Computed values

- orthorhombic ZnCdMgTe3 [Imm2, No. 44], (010)-oriented surface, film thickness 8.9 Å: DFT (PBEsol) E_vac − E_CBM 3.62 eV
- monoclinic ZnSb2 [P21/c, No. 14], (001)-oriented surface, film thickness 8.6 Å: DFT (PBEsol) E_vac − E_CBM 3.90 eV
- cubic PdAsS [P213, No. 198], (001)-oriented surface, film thickness 11.8 Å: DFT-LDA E_vac − E_CBM 5.24 eV
- hexagonal AsSeCl [P63mc, No. 186], freestanding sheet, 1L nanosheet: r2SCAN+D3(BJ) (remark: doubtful) E_vac − E_CBM 5.30 eV
- Hf3S2SeTe3, Se_Te⁰ in a sheet, 36-atom supercell: r2SCAN+D3(BJ) E_vac − E_CBM 4.68 eV
- Pd2SeS3 [Pc], sheet, 1 layer: DFT (r2SCAN) E_vac − E_CBM 4.55 eV
- orthorhombic SnSi3 [Pmmn, No. 59], (100)-oriented surface, 8.1 Å slab, dangling bonds saturated with H: HISS+SOC E_vac − E_CBM 3.16 eV
- monoclinic ScBr2I [C2/m, No. 12], freestanding sheet, 1L nanosheet: optPBE-vdW E_vac − E_CBM 4.28 eV